According to r2SCAN shifted to the HSE06 gap, RbCuTiSeS2 in P21/m has a calculated onset–gap separation (E_onset − E_gap) of 0.14 eV, a direct absorption onset at α = 10 μm⁻¹ of 1.82 eV, a direct-transition absorption coefficient α(589 nm) of 19 per μm and a photovoltaic efficiency limit of a 0.5 μm film from direct optical transitions of 28.3 %. At the DFT-r2SCAN level, Fe2HfSn in Fm-3m shows a mean atomic volume of 16 Å³ per atom. At the DFT-r2SCAN level, Zr₄FeGa in P4/mcc shows a mean Zr Bader volume of 19.1 Å³, a mean Fe Bader volume of 20.2 Å³ and a mean Ga Bader volume of 22.1 Å³. At the DFT-r2SCAN level, Sc₃RhZn₂ in Cmmm shows a bulk modulus B_0 of 99 GPa. At the DFT-r2SCAN level, Nb₁₀Ge₆B in P3̄1m shows an Im ε_inter at ħω = 0.5 eV of 75, an Im ε_inter at ħω = 0.75 eV of 55, an Im ε_inter at ħω = 1 eV of 38, an Im ε_inter at ħω = 1.25 eV of 32, an Im ε_inter at ħω = 1.5 eV of 28 and an Im ε_inter at ħω = 2 eV of 22. According to DFT-r2SCAN, Mg2Au3Al in Cmmm has a CIELAB lightness of 93, an a* coordinate in CIELAB color space of -1, a colour coordinate b* of 0.00 and a chroma in the CIE L*a*b* colour space of 1. According to DFT-r2SCAN, Bi2CdHfO6 in R3 has an electron density-of-states effective mass of 1.9 m_e, an effective DOS N_c (T = 300 K) of 6.4e+19 per cm³, an energy separation between the two lowest conduction bands of 0.81 eV, a m_h* of 2.8 m_e, a m_h* (DOS) of 15 m_e and an effective density of states in the valence band at room temperature of 1.4e+21 per cm³. According to r2SCAN+rVV10, Tl₃NdSm₂S₆ in C2/m has an electron effective mass of 0.87 m_e. According to DFT-HSE06, Sr₂TeCl₂ in P3̄m1 has a calculated minimum vertical gap between the valence and conduction bands of 4.19 eV, a calculated band gap in the presence of spin-orbit coupling of 3.61 eV and a calculated direct gap E_g,dir with spin-orbit coupling included of 3.93 eV. According to DFT-HSE06, Ce₂ZrSe₅ in Pnma has a calculated minimum vertical gap between the valence and conduction bands of 1.34 eV. According to DFT-r2SCAN, FeB-type YPt in Pnma has a bulk modulus B_0 of 111 GPa. At the DFT-r2SCAN level, La₂AgAuGe₂ in P6̄m2 shows an Im ε_inter at ħω = 3 eV of 12 and an Im ε_inter at ħω = 5 eV of 9.4. According to r2SCAN shifted to the HSE06 gap, GaBF₄ in Pnma has a direct absorption onset at α = 1 μm⁻¹ of 6.31 eV, a calculated onset–gap separation (E_onset − E_gap) of 0.17 eV, a direct absorption onset at α = 10 μm⁻¹ of 6.42 eV, a direct-transition absorption coefficient α(589 nm) of 0.00 per μm and a photovoltaic efficiency limit of a 0.5 μm film from direct optical transitions of 0.0 %. According to r2SCAN+rVV10, Ac3SnN in Pm-3m has an electric field gradient V_zz at Ac of -59.0 ×10²¹ V/m², an electric field gradient asymmetry η at the actinium nucleus of 0.00, an electric field gradient V_zz at Sn of 0.00 ×10²¹ V/m² and an electric field gradient V_zz at N of 0.00 ×10²¹ V/m². At the DFT-r2SCAN level, Y₂ZrPd₉ in P4/mmm shows an elastic stiffness constant C11 of 224 GPa, an elastic stiffness constant C12 of 116 GPa, an elastic stiffness constant C13 of 114 GPa, an elastic stiffness constant C33 of 224 GPa, an elastic stiffness constant C44 of 81.0 GPa and an elastic stiffness constant C66 of 83.5 GPa. According to r2SCAN+rVV10, C10H14S2 in C2/c has a splitting of the top two valence bands of 0.14 eV. At the r2SCAN+rVV10 level, Sr₂Au₄SnSb₃ in P4̄m2 shows a spectral reflectance R(λ) at 450 nm of 47 %, a spectral reflectance R(λ) at 550 nm of 50 %, a spectral reflectance R(λ) at 633 nm of 47 % and a spectral reflectance R(λ) at 650 nm of 46 %. According to DFT-r2SCAN, ScZrGa2 in Amm2 has a closest Ga–Ga contact distance of 2.54 Å, a Sc–Ga nearest-neighbor distance of 2.81 Å and a Zr–Ga nearest-neighbor distance of 2.83 Å. According to DFT-HSE06, C₁₄H₁₄BrNO in P1̄ has a calculated minimum vertical gap between the valence and conduction bands of 2.82 eV and a calculated band gap in the presence of spin-orbit coupling of 2.72 eV. According to r2SCAN+rVV10, Ba₆Au₂Al in Fmmm has a rigidity modulus of 9.3 GPa, a modulus of elasticity of 23.8 GPa, a Poisson's ratio ν of 0.28, a D_calc of 5.47 g/cc, a bulk modulus of 17.6 GPa and an elastic anisotropy (universal index) of 0.56. According to DFT-r2SCAN, GdY₂Mg₃Ru₂Pt in Amm2 has an abs(m_spin) on Gd (SOC) of 7.08 Bohr magnetons and an abs(m_spin) on Ru (SOC) of 0.15 Bohr magnetons. At the r2SCAN+rVV10 level, CsSm₂CuSe₄ in Cmcm shows a number of 5p electrons per cesium atom in filled states of 6.0, a DOS-weighted average of E − E_VBM over occupied Cs 5p states of -8.23 eV, a number of 5d electrons per samarium atom in filled states of 1.9, a number of 3d electrons per copper atom in filled states of 9.8, a DOS-weighted average of E − E_VBM over occupied Cu 3d states of -1.75 eV and a number of 4p electrons per selenium atom in filled states of 4.8. According to DFT-r2SCAN, Mg₂Co₃P in P6₃/mmc has a mean ε2 over 800–2500 nm (interband only, no Drude term) of 34. At the DFT-r2SCAN level, Rb₂ThTeO₆ in Fm3̄m shows a r²SCAN energy gap without spin-orbit interaction of 3.73 eV.